DFT results

TiVFe2 in P4/mmm, (110) surface, 6.1 Å film by DFT (PBEsol) -> density of states within about 0.2 eV of the Fermi level 0.964 states/eV per atom, spin polarisation near the Fermi level -8.28 %, largest spin moment on one atom 0.209 μB
TaWO4 in P-42_1m, (100) face, film 5.0 angstroms in thickness by DFT (r2SCAN) -> density of states within about 0.2 eV of the Fermi level 0.389 states/eV per atom